Calculated properties

Q: What does r2SCAN+rVV10 give for the ligand transfer O* + Hhfac → O-H* + hfac*, which hands hfac to a top Si atom (originally bonded to 4 O) on amorphous SiO2 at a free-OH density of 1.4 nm⁻² (A = 1.45 nm² per surface cell) (remark: not checked against measurements; a higher saddle may lie on the way; one patch of a glass that a learned potential made; the barrier may be largely the molecule's release from another site; the site is in a strained three-membered ring; the surface is metastable, as it has a lower form)?
A: The barrier height measured from the adsorbed state is 1.03 eV, the energy of the transition state relative to the isolated reactants is -0.04 eV and the Ea,overall (largest rise from any state to a later one) is 1.03 eV.

Task: estimate the HSE06-D3(BJ)//r2SCAN+rVV10 with a ωB97M-V cluster correction result for the etch step (*Si)2(*SiH)Si(OCH3) + HF(g) → (*Si)2SiF(OCH3) + *SiH2 (HF breaking the Si-Si dimer bond) on silicon (100) surface in the 2×1 reconstruction with one hydrogen atom at each end of every dimer (1.18 nm² slab model) (remark: r2SCAN+rVV10 missed its lab check on barriers).
Answer: barrier height ΔE‡ above the adsorbed pre-reaction complex 1.78 eV, E(TS) − E(separated reactants) 1.35 eV and back-reaction barrier 2.91 eV

Task: estimate the ωB97M-V//r2SCAN+rVV10 with a CCSD(T) cluster correction result for the reaction C2H4(g) → C2H4* (addition to dangling bonds; one C atom bonds to each site) at the two atoms of one dimer (bare Ge and bare Ge) on otherwise H-covered Si(001)-2×1 (2.36 nm² cell) (remark: r2SCAN+rVV10 missed its lab check on barriers).
Answer: ΔE‡ (from the adsorbed state) 0.44 eV, apparent activation energy (TS relative to the separated reactants) -0.19 eV and reverse barrier height Eb,rev 1.39 eV